Simulation summary

DFT-r2SCAN predicts that InAlMgS$_4$ in P222, No. 16 has a density ρ of 2.963 g/cm^3, a mean nearest-neighbour distance of 2.324 Å, a lattice parameter a of 5.159 Å, a unit cell dimension b of 5.568 Å, a c lattice constant of 5.742 Å and a mean nearest-neighbour (NN) distance of indium for a coordination number of 4 of 2.478 Å.
DFT-HSE06 gives ScLaO$_4$ in Cm, No. 8 a highest Γ-point phonon frequency of the simulation cell of 936.8 cm^-1.